DFT results

- AgMg$_4$Zn [Cmmm]: MS2 (remark: doubtful: it includes the strain energy of another functional's geometry) mixing energy relative to AgZn$_5$ and AgMg$_5$ in the P$\bar{6}$2m structure -17.69 meV/atom